amorphous InGaZnO4 cooled from the melt at 270 K/ps, Ga atom (bonded to 5 O at 1.87 to 2.10 Å), melt-quench model no. 7, without defects / r2SCAN with semicore states (remark: such values missed their lab check; a learned potential made the glass) / quadrupole coupling C_Q of ⁷¹Ga: -13.6 MHz